Crystal  System  Method  min. d(Al–N), adsorbate Al to surface N [Å]
AlEt3 adsorbed on bare TiN(100)  coverage 0.86 per nm², intact  vdW-DF2  2.00